| Compound | Symmetry | Method | Shear modulus [GPa] | E-modulus [GPa] |
|---|---|---|---|---|
| In3 O4 V1 | P6_3 | r2SCAN+U | 11 | 25 |
| zircon-type scandium vanadate | - | r2SCAN | 47 | 129 |
| CuMoO4 | C2/m | r2SCAN+U | 29 | 77 |
| sulfur dioxide (SO2) | Aea2 | r2SCAN+rVV10 | 6 | 16 |
| SnBi3Sb6 | P1 | r2SCAN+rVV10 | 17 | 45 |
| As1 C18 Ca1 Li3 Na1 | P3m1 | r2SCAN | 89 | 215 |
| Ba9 Mn7 O21 | R-3c | r2SCAN | 53 | 137 |
| Al1 Fe1 Ir1 Ti1 | F-43m | r2SCAN | 145 | 359 |
| Br1 Cl4 Cu1 Te1 | C2 | r2SCAN+U+rVV10 | 11 | 28 |
| Sb8Se3 | R-3m | r2SCAN+D4 | 22 | 55 |
| Ca1 Co2 Ru4 Sb7 Ta3 Ti1 V2 | P1 | r2SCAN | 56 | 145 |
| B1 Ni1 W1 | Pnma | r2SCAN | 177 | 451 |
| Al3 Cu2 Pr1 | P6/mmm | r2SCAN | 69 | 170 |
| Nb1 Os1 Sn1 | F-43m | r2SCAN | 47 | 129 |
| As1 Nd1 Se1 | Pnma | r2SCAN+rVV10 | 51 | 127 |
| Ga2 Hg1 Se2 Si2 | R-3m | r2SCAN+rVV10 | 19 | 47 |
| Al3 C1 Zr3 | Fd-3m | r2SCAN | 84 | 209 |
| C2 Na2 Pd1 | P-3m1 | r2SCAN | 21 | 56 |
| defect chalcopyrite CdAl2Te4 | - | r2SCAN+rVV10 | 18 | 46 |
| scheelite-type lutetium orthovanadate | I4_1/a | r2SCAN | 67 | 177 |
| AgCuGeSe3 | Cc | r2SCAN | 21 | 56 |
| Ge1 O4 Si1 | Cmmm | r2SCAN | 183 | 452 |
| lithium beryllium silicate (Li2BeSiO4) | Pc | r2SCAN | 79 | 193 |
| NaBiMo2O6 | Fm-3m | r2SCAN | 52 | 143 |